Crystal	Symmetry	Case	Method	Remark	Result
V4InGaC2	P-6m2	-	DFT-r2SCAN	-	B_0 177 GPa
Ga4Pt3Y	P4/mmm, no. 123	-	DFT-r2SCAN	-	imaginary part of the interband dielectric function at 0.5 eV 102; imaginary part of the interband dielectric function at 0.75 eV 60; imaginary part of the interband dielectric function at 1 eV 33; imaginary part of the interband dielectric function at 1.25 eV 22; imaginary part of the interband dielectric function at 1.5 eV 13; imaginary part of the interband dielectric function at 2 eV 9.2
quadruple perovskite Ru4Cu3NaO12	-	99Ru Mössbauer parameters	DFT-r2SCAN	-	isomeric shift of ruthenium referred to Ru metal -0.27 mm/s; electric quadrupole interaction parameter eQV_zz for ruthenium -0.05 mm/s; ruthenium electric field gradient (V_zz) -0.64 ×10²¹ V/m²; electric field gradient asymmetry η at the ruthenium nucleus 0.00
Au4Pd4Mn	I4/mmm, no. 139	-	DFT-r2SCAN	-	D(E_F) with spin-orbit interaction 0.35 per eV per atom
PdTi3O	I4/mcm, no. 140	-	DFT-r2SCAN	-	ΔE_f -1.41 eV/atom
CrFeMg14O16	Pmmm, no. 47	-	r2SCAN+U	-	average volume of magnesium atoms by Bader partitioning 4.5 Å3; average volume of iron atoms by Bader partitioning 8.9 Å3; average volume of chromium atoms by Bader partitioning 9.3 Å3; average volume of oxygen atoms by Bader partitioning 13.9 Å3
C25H28O4	P1, no. 1	-	r2SCAN+rVV10	-	electron effective mass 11.00 m₀
Nd3NS3	Pnma, no. 62	-	DFT-r2SCAN	4f levels left out	dE_g/dP -86.3 meV/GPa; theoretical slope of E_g versus the natural logarithm of volume 4.92 eV; theoretical volume deformation potential of the minimum direct band gap 4.92 eV; bulk modulus B 57.0 GPa